DFT results

formula  theory  Hirshfeld charge of Mo in the first product [e]  newly formed O–H bond distance in product 2 [Å]  Mayer bond order of the new O-H bond in the second product  net charge on O in the second product from Hirshfeld population analysis [e]
the gas-phase abstraction MoH2(EtCp)2 + OH → MoH(EtCp)2 + H2O  ωB97X-D3(BJ)  0.36  0.96  1.00  -0.33